LiBiO$_2$ (lithium bismuth oxide) (space group P4/nmm) was studied in r²SCAN+rVV10 (remark: has imaginary modes), where its softest phonon mode frequency (negative if unstable) equals -268 cm-1, its maximum phonon wavenumber equals 770 cm-1 and its maximum longitudinal phonon frequency at the Gamma point equals 770 cm-1.